Relaxed structures from a DFT study of interstitial P in Zn2SnO4 (P4122)

They can include metastable forms and reference structures, such as a clean host or a free molecule. Learned potentials proposed many of the starting structures, and made any amorphous part.

A periodic cell (O64PSn16Zn32, charge +3), relaxed in r2SCAN with forces of up to 0.36 eV/Å left:
113
Lattice="6.133 6.133 -8.6148 6.133 -6.133 -8.6148 -6.133 6.133 -8.6148" pbc="T T T"
Zn 4.766 6.113 -23.896
Zn 6.407 4.679 -21.825
O 4.65 3.28 -21.619
O 7.784 3.224 -21.472
Sn 3.094 4.625 -21.521
O 4.761 6.11 -21.165
Zn 3.605 7.827 -20.967
O 6.318 4.827 -19.656
P 5.288 6.063 -19.607
O 2.843 4.523 -19.467
O 6.198 1.656 -19.359
Sn 7.637 3.056 -19.429
O 2.914 1.609 -19.315
O 9.067 1.575 -19.323
O 2.843 7.729 -19.212
Zn 4.117 4.68 -17.977
O 7.708 2.985 -17.372
O 1.559 0.089 -17.296
O 7.691 0.092 -17.305
O 10.688 0.092 -17.262
Zn 6.115 1.427 -17.278
Sn 9.19 1.462 -17.258
O 1.566 2.95 -17.314
O 1.565 9.089 -17.267
O 4.574 0.093 -17.224
Sn 3.061 1.451 -17.241
O 1.609 6.19 -17.241
Zn 0.019 7.497 -17.201
O 4.52 2.986 -17.147
Sn 3.054 7.626 -17.141
O 4.546 6.253 -16.916
Zn 1.537 4.571 -16.112
O 3.212 1.589 -15.176
O 6.05 1.591 -15.2
O 9.359 1.563 -15.161
Zn 4.768 0.014 -15.132
O -0.101 1.541 -15.113
Sn -1.434 3.093 -15.102
Sn 4.682 3.09 -15.066
O -0.045 7.715 -15.114
O 3.215 7.807 -15.091
Sn -1.403 9.21 -15.086
O -0.043 10.738 -15.118
O 3.28 -1.542 -15.028
O 6.146 -1.521 -15.008
O 9.423 -1.487 -14.959
O 3.175 4.545 -14.96
O -0.066 4.576 -14.997
O 6.087 4.561 -14.984
Zn -1.369 6.15 -15.047
Zn 4.752 6.179 -14.933
Zn 7.616 1.569 -14.125
Zn 1.562 1.568 -14.034
Zn 1.577 7.659 -13.985
O 4.635 -2.913 -13.003
Sn 3.208 -1.429 -12.97
O 4.668 -0.021 -12.988
O -1.609 3.222 -13.041
O 4.56 3.225 -12.998
O -1.57 6.094 -12.961
O 7.715 -2.9 -12.851
Zn 6.213 -1.318 -12.935
O 1.706 -0.06 -12.914
Sn 3.041 4.693 -12.904
Zn -0.017 4.751 -12.911
Zn 6.113 4.768 -12.911
O 4.536 6.071 -12.937
O 7.953 0.062 -12.847
O 7.84 3.088 -12.798
O 1.553 3.168 -12.813
O 1.539 6.064 -12.84
Zn 4.632 1.599 -11.868
Zn -1.572 7.71 -11.838
O 3.017 -1.619 -10.879
O 6.192 -1.527 -10.852
Sn 7.51 -3.076 -10.77
Zn 1.883 0.007 -10.798
O 0.055 1.22 -10.812
Sn 1.433 3.07 -10.77
O 0.029 4.503 -10.82
O -3.226 4.563 -10.848
O 2.895 4.554 -10.839
O 6.175 4.587 -10.85
Zn 1.346 6.129 -10.768
O 6.178 -4.572 -10.719
Zn 7.49 0.013 -10.711
O 2.971 1.646 -10.668
O 6.177 1.579 -10.67
Sn 7.522 3.104 -10.712
Zn 4.637 -1.533 -9.651
Zn -1.591 4.569 -9.686
Zn 4.558 4.586 -9.731
O 1.609 0.068 -8.706
O 1.518 2.894 -8.718
Zn 6.137 -4.725 -8.629
Sn 3.087 1.469 -8.569
O 4.553 -3.191 -8.542
O 4.572 0.085 -8.537
O -1.522 2.912 -8.524
O 4.532 2.971 -8.521
Zn 0.055 1.33 -8.449
Zn -4.488 4.615 -7.578
Zn 1.582 4.613 -7.567
Zn 1.555 -1.537 -7.526
O 3.212 1.635 -6.513
Sn -1.36 3.103 -6.452
O 3.199 -1.554 -6.382
O -0.018 1.585 -6.445
Zn 1.586 1.558 -5.337
Sn 3.051 -1.395 -4.309
O 1.54 -0.066 -4.245
Zn -1.551 1.569 -3.237
Zn 1.389 0.017 -2.153

A periodic cell (O160PSn40Zn80, charge +1), relaxed in r2SCAN with forces of up to 0.11 eV/Å left:
281
Lattice="6.133 12.266 -8.6148 6.133 12.266 8.6148 12.266 -6.133 -8.6148" pbc="T T T"
Zn 17.032 6.144 -15.074
O 18.336 7.72 -15.12
O 16.803 3.21 -12.996
O 16.818 6.075 -12.983
O 16.804 9.32 -13.033
Zn 18.355 10.783 -13.031
Sn 15.318 4.703 -12.925
O 13.821 6.073 -12.871
O 13.842 9.324 -12.837
O 20.004 9.409 -12.789
Zn 16.79 7.681 -11.86
Zn 19.427 12.395 -11.214
O 15.186 4.56 -10.859
O 15.171 10.681 -10.851
O 18.326 10.745 -10.913
Zn 13.641 -0.002 -10.775
Sn 13.694 3.067 -10.783
O 12.32 4.564 -10.833
Zn 13.637 6.127 -10.763
Sn 13.678 9.191 -10.77
O 12.311 10.692 -10.819
O 12.324 1.563 -10.729
O 15.192 1.579 -10.707
O 12.314 7.686 -10.709
O 15.179 7.713 -10.684
O 18.396 7.668 -10.699
Sn 19.682 9.166 -10.705
O 21.403 14.074 -10.656
Zn 10.703 4.583 -9.704
Zn 16.836 4.584 -9.706
Zn 10.695 10.71 -9.695
Zn 16.785 10.729 -9.677
O 20.366 11.894 -8.902
O 13.829 0.078 -8.691
O 13.841 2.935 -8.716
O 13.836 6.196 -8.674
O 7.719 9.066 -8.691
O 13.834 9.062 -8.7
O 7.692 12.327 -8.663
O 13.837 12.316 -8.669
Zn 18.316 13.801 -8.655
Sn 21.567 13.751 -8.656
O 19.94 15.092 -8.67
Zn 12.261 -4.751 -8.617
O 10.693 0.059 -8.567
Zn 12.25 1.385 -8.643
Sn 15.337 1.448 -8.642
O 10.67 2.937 -8.55
O 10.713 6.189 -8.557
O 16.82 6.191 -8.553
Zn 12.274 7.51 -8.606
Sn 9.222 7.565 -8.612
Sn 15.331 7.578 -8.618
O 10.695 12.326 -8.56
O 16.884 12.37 -8.577
Zn 12.26 13.64 -8.618
Sn 15.315 13.699 -8.608
Zn 18.413 7.41 -8.518
O 10.688 9.069 -8.527
O 16.81 9.08 -8.518
O 16.792 15.22 -8.527
Zn 13.782 -1.554 -7.607
Zn 13.821 4.577 -7.555
Zn 7.716 4.568 -7.517
Zn 7.69 10.725 -7.522
Zn 13.812 10.699 -7.54
Zn 19.951 16.839 -7.512
Zn 19.956 10.415 -7.3
O 9.322 -4.569 -6.558
O 12.187 1.594 -6.565
O 15.476 1.611 -6.588
O 18.353 13.816 -6.567
O 21.584 13.833 -6.588
Sn 10.791 -3.075 -6.5
O 12.173 -1.587 -6.473
Zn 10.894 0.012 -6.467
O 9.344 1.586 -6.546
Sn 10.821 3.091 -6.487
Zn 10.901 6.148 -6.455
O 6.09 7.737 -6.451
O 9.346 7.721 -6.539
O 12.201 7.714 -6.513
O 15.445 7.714 -6.545
Sn 10.83 9.215 -6.458
Zn 10.884 12.271 -6.46
Zn 17.015 12.268 -6.463
O 12.2 13.832 -6.512
O 15.469 13.835 -6.541
O 9.328 13.854 -6.537
Sn 10.834 15.328 -6.469
Zn 17.01 18.384 -6.465
O 9.322 -1.577 -6.379
O 9.342 4.573 -6.37
O 12.21 4.574 -6.415
O 15.464 4.563 -6.386
Zn 16.977 6.127 -6.444
O 18.296 7.683 -6.439
Sn 4.705 9.217 -6.438
Sn 16.933 9.188 -6.444
O 6.078 10.721 -6.383
O 9.338 10.708 -6.372
O 12.204 10.712 -6.403
O 15.466 10.701 -6.38
O 18.312 10.697 -6.382
Sn 16.955 15.323 -6.446
O 12.217 16.811 -6.424
O 15.464 16.81 -6.378
O 18.333 16.815 -6.404
O 21.592 16.816 -6.377
Zn 13.822 1.676 -5.503
Zn 7.73 1.538 -5.354
Zn 7.721 7.718 -5.36
Zn 13.804 7.705 -5.376
Zn 13.81 13.828 -5.379
Zn 19.959 13.816 -5.396
Zn 7.687 13.853 -5.371
Zn 19.949 19.951 -5.39
O 13.711 -0.037 -4.544
Sn 9.153 17.066 -4.502
O 10.716 18.39 -4.534
O 10.692 -0.058 -4.376
O 10.692 3.217 -4.405
O 16.815 3.211 -4.406
O 4.569 6.069 -4.354
O 10.703 6.081 -4.358
O 16.827 6.078 -4.353
O 10.685 9.36 -4.389
O 16.804 9.353 -4.378
O 10.693 12.243 -4.355
O 16.826 12.215 -4.368
O 10.626 15.544 -4.384
O 16.808 15.463 -4.39
O 16.816 18.33 -4.365
Zn 6.136 -1.4 -4.305
Sn 9.191 -1.442 -4.307
O 4.571 3.197 -4.325
Sn 9.202 4.711 -4.301
Sn 15.333 4.711 -4.315
Zn 6.145 4.758 -4.293
Zn 12.265 4.763 -4.319
O 7.7 6.08 -4.252
O 13.823 6.079 -4.27
Sn 15.317 10.845 -4.307
Zn 6.132 10.913 -4.293
Sn 9.2 10.864 -4.303
Zn 12.251 10.906 -4.302
Zn 18.38 10.895 -4.28
O 13.821 12.217 -4.253
O 19.969 12.195 -4.27
Zn 12.231 17.036 -4.297
Sn 15.311 16.964 -4.314
Zn 18.385 17.03 -4.302
O 13.808 18.333 -4.255
O 7.701 -0.072 -4.23
O 7.722 3.206 -4.219
O 13.841 3.225 -4.219
O 13.833 9.35 -4.223
O 19.978 9.331 -4.232
O 7.717 9.368 -4.224
O 7.699 12.244 -4.234
O 13.816 15.476 -4.227
O 19.968 15.464 -4.238
Zn 10.631 1.581 -3.281
Zn 10.715 19.929 -3.274
Zn 4.57 1.52 -3.205
Zn 4.583 7.701 -3.234
Zn 10.711 7.708 -3.24
Zn 16.838 7.698 -3.236
Zn 16.837 13.824 -3.231
Zn 10.672 13.861 -3.207
Zn 16.835 19.938 -3.224
O 9.129 17.783 -2.568
Zn 7.495 -0.015 -2.15
Sn 7.559 3.068 -2.154
O 2.916 4.549 -2.223
O 6.193 4.571 -2.204
O 9.06 4.553 -2.236
O 12.319 4.588 -2.198
O 15.185 4.639 -2.237
Zn 7.512 6.137 -2.151
Zn 13.641 6.166 -2.183
Sn 7.578 9.209 -2.161
Sn 13.694 9.209 -2.153
Sn 19.824 9.184 -2.164
O 6.194 10.706 -2.212
O 9.066 10.695 -2.238
O 12.317 10.703 -2.206
O 15.183 10.7 -2.238
O 18.457 10.695 -2.205
Zn 13.626 12.268 -2.158
Sn 13.717 15.313 -2.158
O 12.369 16.836 -2.164
O 15.201 16.813 -2.247
Sn 13.687 21.453 -2.159
O 2.92 1.565 -2.067
O 6.197 1.559 -2.093
O 9.058 1.581 -2.064
O 12.289 1.655 -2.1
Sn 13.724 3.143 -2.139
O 6.203 7.709 -2.119
O 9.065 7.711 -2.076
O 12.321 7.708 -2.103
O 15.184 7.718 -2.08
O 18.451 7.69 -2.108
Zn 7.521 12.262 -2.131
O 12.316 13.84 -2.106
O 15.192 13.829 -2.072
Zn 13.666 18.411 -2.149
O 12.317 19.954 -2.101
O 15.188 19.965 -2.064
O 9.042 13.845 -2.016
P 8.968 16.973 -1.219
Zn 4.574 4.569 -1.079
Zn 10.694 4.597 -1.088
Zn 16.844 4.604 -1.092
Zn 10.703 10.678 -1.074
Zn 16.828 10.713 -1.087
Zn 11.155 16.794 -0.676
O 1.561 2.913 -0.097
O 7.706 2.922 -0.087
O 7.698 6.189 -0.061
O 13.827 6.166 -0.055
O 7.719 9.052 -0.095
O 13.834 9.051 -0.085
O 13.833 12.313 -0.053
O 13.844 15.195 -0.081
Sn 3.061 1.431 0.003
O 4.58 6.211 0.018
Zn 6.147 7.546 -0.03
Zn 12.268 7.503 -0.001
Sn 9.202 7.558 -0.005
Sn 15.319 7.55 -0.015
O 7.712 12.25 -0.046
Sn 9.209 13.63 0.046
Zn 12.274 13.577 0.033
Sn 15.327 13.697 0
O 13.854 18.454 -0.034
O 4.556 2.916 0.073
O 10.701 6.188 0.055
O 16.834 6.201 0.062
O 10.691 9.042 0.089
O 4.56 9.076 0.062
O 16.801 9.052 0.056
O 10.704 12.261 0.087
O 7.626 14.989 0.126
Zn 12.356 19.864 0.059
O 10.711 21.401 0.113
O 10.812 15.033 0.212
O 10.85 18.581 0.165
Zn 7.694 4.569 1.062
Zn 7.697 10.66 1.102
Zn 13.812 10.693 1.075
O 3.196 4.536 2.111
Zn 4.842 6.14 2.057
O 6.102 7.734 2.058
O 9.336 7.689 2.068
O 12.203 7.674 2.099
Sn 4.705 9.21 2.138
O 9.35 13.786 2.129
Sn 10.831 9.173 2.162
O 6.067 10.713 2.208
O 12.211 10.665 2.222
Zn 10.897 12.225 2.184
O 12.241 13.758 2.185
O 12.203 16.802 2.204
Zn 10.923 18.417 2.211
O 9.339 10.658 2.255
Sn 10.875 15.245 2.254
O 9.376 16.76 2.272
Zn 7.693 7.683 3.222
Zn 7.681 13.778 3.253
O 10.69 9.311 4.232
Sn 9.201 10.804 4.321
Zn 6.126 10.885 4.304
O 10.699 12.175 4.283
Sn 9.208 16.955 4.334
O 7.706 9.321 4.391
O 7.701 12.179 4.381
O 6.187 10.693 6.402
O 9.049 10.67 6.389
Zn 7.503 12.253 6.47

A periodic cell (O160PSn40Zn80, charge +3), relaxed in r2SCAN:
281
Lattice="6.133 12.266 -8.6148 6.133 12.266 8.6148 12.266 -6.133 -8.6148" pbc="T T T"
Zn 17.008 6.096 -15.229
O 18.339 7.693 -15.142
O 16.769 5.999 -13.244
O 16.844 3.228 -13.032
Sn 15.275 4.635 -13.048
O 16.774 9.294 -13.028
O 13.851 6.086 -12.895
Zn 18.4 10.837 -12.913
O 13.825 9.335 -12.843
Zn 16.316 7.609 -12.213
O 15.145 4.553 -10.943
O 15.174 10.677 -10.854
Zn 13.63 -0.012 -10.772
Sn 13.658 3.048 -10.792
O 12.32 4.573 -10.837
Zn 13.583 6.153 -10.8
Sn 13.598 9.251 -10.767
O 18.473 10.608 -10.803
O 12.28 10.758 -10.834
Zn 19.765 12.27 -10.79
O 12.314 1.548 -10.713
O 15.21 1.615 -10.672
O 12.267 7.711 -10.698
O 15.031 7.764 -10.7
O 18.45 13.809 -10.734
O 21.318 13.829 -10.708
P 17.549 6.446 -10.598
O 18.714 7.508 -10.47
Zn 16.541 4.219 -9.713
Zn 10.7 4.572 -9.697
Zn 10.675 10.721 -9.686
Zn 16.825 10.714 -9.71
O 16.975 6.283 -9.082
O 13.807 0.044 -8.67
O 13.889 2.954 -8.717
O 13.924 6.189 -8.68
O 7.717 9.037 -8.712
O 13.822 9.105 -8.684
O 7.699 12.332 -8.679
O 13.829 12.339 -8.68
O 19.968 12.311 -8.695
O 19.96 15.162 -8.722
Zn 12.269 -4.746 -8.631
O 10.713 0.045 -8.551
Zn 12.257 1.374 -8.61
Sn 15.305 1.388 -8.594
O 10.716 6.185 -8.559
Zn 12.272 7.487 -8.62
Sn 9.21 7.557 -8.625
Sn 15.299 7.663 -8.645
O 10.698 12.332 -8.558
O 16.829 12.308 -8.572
Zn 18.397 13.634 -8.629
Zn 12.265 13.654 -8.624
Sn 15.338 13.702 -8.628
Sn 21.469 13.688 -8.641
O 10.713 2.925 -8.533
O 16.886 9.007 -8.537
O 10.692 9.06 -8.541
O 16.829 15.187 -8.546
Zn 18.677 7.632 -8.301
Zn 7.712 10.691 -7.608
Zn 19.918 16.82 -7.604
Zn 13.812 -1.575 -7.537
Zn 7.713 4.572 -7.539
Zn 13.828 4.579 -7.519
Zn 13.805 10.757 -7.531
Zn 19.996 10.774 -7.489
O 9.311 -4.538 -6.572
O 15.548 7.629 -6.599
O 15.48 13.833 -6.557
O 21.612 13.812 -6.563
Sn 10.826 -3.07 -6.496
O 9.359 1.575 -6.541
O 12.215 1.56 -6.518
O 15.472 1.588 -6.535
Sn 10.843 3.066 -6.46
Zn 10.889 6.127 -6.464
O 6.089 7.692 -6.521
O 9.345 7.715 -6.547
O 12.229 7.695 -6.538
Sn 4.702 9.171 -6.507
Sn 10.846 9.193 -6.484
O 6.086 10.672 -6.498
Zn 10.899 12.28 -6.478
Zn 17.026 12.271 -6.471
O 9.34 13.846 -6.542
O 12.209 13.839 -6.518
O 18.342 13.821 -6.536
Sn 10.839 15.341 -6.476
Sn 16.969 15.327 -6.476
O 21.565 16.733 -6.476
Zn 17.015 18.381 -6.481
O 9.341 -1.575 -6.381
O 12.212 -1.589 -6.38
Zn 10.897 -0.006 -6.446
O 6.11 4.591 -6.384
O 9.351 4.559 -6.375
O 12.22 4.567 -6.411
O 15.517 4.597 -6.39
O 18.342 7.692 -6.404
Sn 16.961 9.219 -6.447
O 9.331 10.681 -6.408
O 12.197 10.707 -6.399
O 15.464 10.662 -6.393
O 18.35 10.689 -6.414
O 12.209 16.843 -6.42
O 15.472 16.819 -6.396
O 18.341 16.827 -6.42
Zn 17.024 6.166 -6.264
Zn 13.817 1.536 -5.38
Zn 7.726 1.578 -5.372
Zn 7.697 7.674 -5.406
Zn 13.828 7.675 -5.393
Zn 7.691 13.828 -5.403
Zn 13.837 13.824 -5.401
Zn 19.956 13.796 -5.418
Zn 19.915 19.971 -5.434
Zn 6.16 10.937 -4.494
O 4.573 3.224 -4.36
O 10.694 3.205 -4.393
O 16.831 3.209 -4.377
O 4.579 6.087 -4.354
O 10.709 6.072 -4.376
O 10.663 9.325 -4.41
O 16.809 9.325 -4.396
Sn 9.214 10.826 -4.374
O 10.693 12.209 -4.36
O 16.837 12.199 -4.381
O 10.699 15.482 -4.405
O 16.829 15.469 -4.407
O 10.711 18.344 -4.38
O 16.83 18.34 -4.384
Zn 6.129 -1.357 -4.326
Sn 9.184 -1.432 -4.314
O 7.698 -0.051 -4.257
O 10.716 -0.099 -4.34
O 13.821 -0.091 -4.251
Sn 9.205 4.704 -4.307
Sn 15.325 4.682 -4.287
Zn 6.146 4.777 -4.289
Zn 12.266 4.75 -4.312
O 13.841 6.068 -4.269
O 16.831 6.056 -4.275
O 13.849 9.327 -4.252
Sn 15.332 10.834 -4.314
Zn 12.274 10.896 -4.32
Zn 18.403 10.891 -4.303
O 13.836 12.207 -4.267
O 19.97 12.209 -4.252
O 19.944 15.439 -4.251
Sn 9.215 16.974 -4.324
Zn 12.282 17.018 -4.317
Sn 15.334 16.959 -4.327
Zn 18.38 17.03 -4.328
O 13.839 18.335 -4.264
O 7.711 3.226 -4.221
O 13.848 3.192 -4.238
O 7.715 6.106 -4.226
O 7.642 9.405 -4.202
O 19.989 9.354 -4.218
O 7.713 12.213 -4.191
O 7.73 15.428 -4.16
O 13.853 15.463 -4.233
Zn 4.553 7.703 -3.27
Zn 10.737 7.675 -3.254
Zn 10.82 13.849 -3.279
Zn 16.838 13.823 -3.253
Zn 4.582 1.562 -3.221
Zn 10.7 1.554 -3.247
Zn 16.846 7.708 -3.187
Zn 10.709 19.936 -3.22
Zn 16.807 19.948 -3.248
O 9.108 10.641 -2.252
O 15.194 10.685 -2.253
O 15.212 16.82 -2.253
Zn 7.518 0.03 -2.166
Sn 13.687 3.049 -2.166
Sn 7.57 3.081 -2.153
O 15.175 4.54 -2.232
O 2.922 4.575 -2.225
O 6.199 4.596 -2.196
O 9.061 4.568 -2.239
O 12.321 4.556 -2.222
Zn 13.634 6.122 -2.16
Sn 7.657 9.154 -2.176
Sn 13.704 9.194 -2.178
O 12.336 10.7 -2.237
O 18.452 10.693 -2.219
Zn 13.676 12.264 -2.154
Sn 13.733 15.328 -2.159
O 12.354 16.822 -2.223
O 9.125 16.865 -2.239
Zn 13.662 18.391 -2.162
Sn 13.696 21.448 -2.162
O 2.93 1.585 -2.074
O 6.195 1.587 -2.1
O 9.06 1.584 -2.081
Zn 7.51 6.133 -2.149
O 9.085 7.692 -2.077
O 12.325 7.699 -2.114
O 15.182 7.709 -2.086
O 18.473 7.702 -2.104
O 6.166 7.822 -2.105
Sn 19.839 9.206 -2.149
O 5.984 11.134 -2.143
Zn 8.041 12.28 -2.107
O 12.362 13.829 -2.091
O 15.218 13.836 -2.071
Sn 7.7 15.399 -2.103
O 12.329 19.946 -2.111
O 15.187 19.963 -2.079
O 9.184 13.917 -2.031
Zn 4.573 4.573 -1.081
Zn 10.705 4.569 -1.09
Zn 16.832 4.558 -1.099
Zn 16.836 10.715 -1.089
Zn 10.777 16.861 -1.072
Zn 10.809 10.69 -1.03
O 1.577 2.929 -0.083
O 7.716 2.935 -0.089
O 7.689 6.214 -0.069
O 13.82 6.195 -0.074
O 7.711 9.112 -0.13
O 13.826 9.067 -0.106
O 13.86 12.318 -0.059
O 13.874 15.191 -0.084
O 13.848 18.446 -0.06
Sn 3.066 1.437 -0.003
O 10.695 6.188 0.041
O 16.818 6.203 -0.002
Zn 6.136 7.5 0.007
Zn 12.259 7.506 -0.018
Sn 9.206 7.56 0.007
Sn 15.312 7.579 -0.022
O 7.827 12.345 -0.003
Zn 12.337 13.66 0.026
Sn 15.359 13.692 0.001
O 7.798 15.223 -0.048
Zn 12.28 19.758 -0.015
O 10.695 21.303 0.047
O 4.553 2.931 0.077
O 4.569 6.191 0.054
O 4.573 8.998 0.121
O 10.679 9.058 0.082
O 16.816 9.059 0.059
O 10.771 12.323 0.062
Sn 9.331 13.736 0.059
O 10.759 15.227 0.12
O 10.711 18.455 0.056
Zn 7.69 4.57 1.066
Zn 7.717 10.709 1.115
Zn 13.833 10.704 1.066
O 6.089 7.722 2.092
O 9.323 7.723 2.059
O 12.183 7.69 2.075
O 12.237 13.838 2.118
O 9.38 13.868 2.109
Zn 10.897 18.398 2.15
O 3.196 4.552 2.233
Zn 4.774 6.142 2.154
Sn 4.708 9.201 2.189
Sn 10.831 9.198 2.158
O 9.352 10.693 2.245
O 12.216 10.688 2.201
O 6.042 10.753 2.163
Zn 10.935 12.267 2.181
Sn 10.888 15.354 2.199
O 9.367 16.826 2.257
Zn 7.698 7.684 3.236
Zn 7.77 13.831 3.312
O 10.691 9.336 4.223
Sn 9.209 10.828 4.317
Zn 6.146 10.872 4.342
O 10.695 12.216 4.254
Sn 9.214 16.979 4.326
O 7.703 9.344 4.379
O 7.7 12.193 4.364
O 6.198 10.689 6.418
O 9.05 10.679 6.379
Zn 7.511 12.26 6.467
